First-principles data

According to PBEsol, Sc2Zn3Al (Cm, #8) has a longitudinal speed of sound in a polycrystal of 5.481 km/s, a transverse speed of sound in a polycrystal of 3.137 km/s and an elastic Debye temperature of 403.0 K.

According to PBEsol, NiAs-type TiSe (P63/mmc, #194) (+2% biaxial strain in the (11-20) plane, other dimensions held) (remark: without LO-TO splitting) has a top optical phonon of 250 cm⁻¹.

At the PBEsol level, La6Al3Zn2Cd (Cmmm, #65) shows a volume of 26.3 Å³ per atom.

According to PET-MAD-S 1.6 (machine-learned potential), CaAlSnGe2 (Cm, #8) (remark: doubtful) has a highest zone-centre vibration of the computed cell of 274.9 cm⁻¹.

According to PET-MAD-S 1.6 (machine-learned potential), TiTa2Mo (P4/mmm, #123) has a bulk modulus of 143 GPa.

According to PBEsol, InGa2AlN2As2 (Pm, #6) has a bulk modulus of 99 GPa.

According to rev-vdW-DF2, TiTaGaC (P-3m1, #164) (on the lattice of HfTaGaC) has a density of states within about 0.2 eV of the Fermi level of 0.344 states/eV per atom.

According to HSE06, CaScAu2Pb2 (P-3m1, #164) has a volume of 24.3 Å³ per atom.

According to PBEsol, Pb5S4Se (R3m, #160) has a lowest optical phonon at the zone centre (negative if imaginary) of 30.44 cm⁻¹.

At the LDA level, HfIrRhIn (I-4m2, #119) shows a volume of 16.1 Å³ per atom.

At the PBEsol level, Pb3CGe2 (I-4m2, #119) shows a volume of 26.9 Å³ per atom.

According to LDA, HfRuNiSi2 (I-4m2, #119) (remark: without LO-TO splitting) has a top optical phonon of 562 cm⁻¹.